DFT results

r2SCAN predicts that TbPtIn₅ [P4/mmm] has a bulk elastic modulus of 77 GPa.
r2SCAN predicts that ZrCrAs₂ [P3̄m1] has a bulk elastic modulus of 106 GPa.
r2SCAN+rVV10 gives InGaSeS₂ [R3m] a bulk elastic modulus of 39 GPa.
r2SCAN+rVV10 gives CuCdGaS₃ [I4̄2d] a bulk elastic modulus of 78 GPa.
r2SCAN predicts that Zn₅Se₄S [R3m] has a bulk elastic modulus of 67 GPa.
r2SCAN gives BaPtI₆ [C2/c] a bulk elastic modulus of 15 GPa.
r2SCAN predicts that half-Heusler MgAgSb has a bulk elastic modulus of 66 GPa.
r2SCAN predicts that Mg₃ZnO₄ [Cm] has a bulk elastic modulus of 130 GPa.
r2SCAN gives Na5Ca2Al(PO4)4 [Cc] a bulk elastic modulus of 58 GPa.
r2SCAN+rVV10 predicts that GdHfF7 [P21] has a bulk elastic modulus of 31 GPa.
r2SCAN gives NiPdSi2 [P21/m] a bulk elastic modulus of 173 GPa.
r2SCAN predicts that Sc7In3N2 [I4/mmm] has a bulk elastic modulus of 93 GPa.